formula & system & method & d$_{min}$(Ta-Rh) at the Ta solute [Å] & Bader charge of solute Ta [e] & tantalum solute atomic volume from Voronoi analysis [Å3] \\
\hline
Ta at the Σ9 (221)[1-10] symmetric tilt grain boundary in fcc Rh & most stable site, one solute atom per 0.87 nm² & r²SCAN & 2.64 & 1.64 & 13.9 \\